Simulation summary

Q: What does r2SCAN give for trigonal ordered Ga0.25Al0.75N in P3m1?
A: The hole mass (harmonic mean over directions) is 0.709 m_e.

Task: estimate the LDA result for ScInN2 in R-3m.
Answer: hole mass (harmonic mean over directions) 0.395 m_e

Task: estimate the mBJ result for monoclinic SnMgGe2O7 in C2 (remark: doubtful).
Answer: hole mass (harmonic mean over directions) 2.314 m_e

Q: What does PBE give for monoclinic NbVO5 in Pm (-0.8% biaxial strain in the (001) plane)?
A: The hole mass (harmonic mean over directions) is 2.087 m_e.

Task: estimate the r2SCAN result for Na2Mg2CS in P4mm (+0.75% biaxial strain in the (001) plane).
Answer: hole mass (harmonic mean over directions) 0.951 m_e

Q: What does TASK give for trigonal ZrS2 in P-3m1 (-1% biaxial strain in the (0001) plane)?
A: The hole mass (harmonic mean over directions) is 0.683 m_e.

Q: What does LDA give for monoclinic Y2GeSiO7 in Cm (remark: doubtful)?
A: The hole mass (harmonic mean over directions) is 2.705 m_e.

Q: What does PBEsol give for tetragonal ordered Hf0.75Zr0.25O2 in I-42m (+2% uniaxial strain along [001]) (remark: doubtful)?
A: The hole mass (harmonic mean over directions) is 1.206 m_e.

Q: What does PBE give for cubic ordered AlSb0.75As0.25 in P-43m?
A: The hole mass (harmonic mean over directions) is 0.165 m_e, the shear modulus (Hill average) is 30.88 GPa, the Young's modulus (Hill average) is 77.56 GPa, the elastic constant C11 is 82.07 GPa and the elastic constant C12 is 38.44 GPa.

Task: estimate the r2SCAN result for a nanosheet of Sn3Se4S2.
Answer: hole mass (harmonic mean over directions) 0.442 m_e

Task: estimate the PBEsol result for rhombohedral Sc2O3 in R3m (+2.4% uniaxial strain along [11-20], other dimensions held).
Answer: hole mass (harmonic mean over directions) 0.969 m_e, energy relative to the unstrained cell 5.239 meV/atom and uniaxial stress, positive in tension 5.911 GPa

Task: estimate the r2SCAN result for tetragonal NbYO4 in P-4m2 (at 12 GPa) (remark: doubtful).
Answer: hole mass (harmonic mean over directions) 1.230 m_e

Q: What does GFN1-xTB (tight binding) give for a nanosheet of ordered W0.5Mo0.5S2 (+1% uniaxial strain in its plane, at right angles to a shortest lattice vector)?
A: The hole mass (harmonic mean over directions) is 1.124 m_e, the energy relative to the unstrained cell is 0.872 meV/atom and the uniaxial stress, positive in tension is 0.909 N/m.

Q: What does PBEsol give for monoclinic GaAlO3 in C2/m (+4.5% shear strain between [001] and [010])?
A: The hole mass (harmonic mean over directions) is 4.016 m_e.

Task: estimate the PBEsol result for InSc3O6 in Cm (+3.6% biaxial strain in the (010) plane).
Answer: hole mass (harmonic mean over directions) 3.073 m_e, energy relative to the unstrained cell 28.19 meV/atom and mean in-plane stress, positive in tension 9.875 GPa

Task: estimate the PBEsol result for trigonal GaBN2 in P3m1.
Answer: hole mass (harmonic mean over directions) 0.755 m_e